amorphous mixed oxide of indium, gallium and zinc in the atomic proportions 2:1:1, O atom (bonded to 2 In and 1 Ga; to 3 In and 1 Ga without the defect; 2.23 Å from the defect) at an O vacancy (charge +2; the missing O was bonded to 4 In; nearest metals In at 2.1 Å, In at 2.2 Å, In at 2.6 Å, In at 2.9 Å and In at 3.5 Å)
functional: r²SCAN
remark: such values missed their lab check; a learned potential made the glass
¹⁷O QCC (C_Q): 5.34 MHz
EFG asymmetry parameter η: 0.28

amorphous In-Ga-Zn oxide (In:Ga:Zn = 4:2:3), O atom (neighbours Zn at 2.02 Å (which has 5 O), In at 2.09 Å (4 O), In at 2.32 Å (5 O), In at 2.33 Å (5 O); 2.53 Å from the defect) at an O vacancy (charge +2; the missing O was bonded to 1 In, 1 Ga and 1 Zn; nearest metals Zn at 2.1 Å, Ga at 2.4 Å, In at 2.5 Å, In at 3.0 Å and Zn at 3.0 Å)
functional: LAK on r2SCAN geometries
remark: such values missed their lab check; a learned potential made the glass
¹⁷O QCC (C_Q): -3.50 MHz
EFG asymmetry parameter η: 0.45

amorphous mixed oxide of indium, gallium and zinc in the atomic proportions 4:1:1, O atom (bonded to 3 In and 1 Zn at 1.92 to 2.24 Å), defect-free, quenched sample 4
functional: r²SCAN
remark: such values missed their lab check; a learned potential made the glass
¹⁷O QCC (C_Q): 2.54 MHz
EFG asymmetry parameter η: 0.34

amorphous mixed oxide of indium, gallium and zinc in the atomic proportions 3:2:1, O atom (bonded to 3 In and 1 Zn; 3.87 Å from the defect) at interstitial H (charge +1; as a hydroxyl; nearest metals In at 2.6 Å, Ga at 2.6 Å, In at 2.8 Å, In at 3.1 Å and In at 3.1 Å)
functional: LAK on r2SCAN geometries
remark: such values missed their lab check; a learned potential made the glass; includes a lasting rearrangement of the glass
¹⁷O QCC (C_Q): 1.83 MHz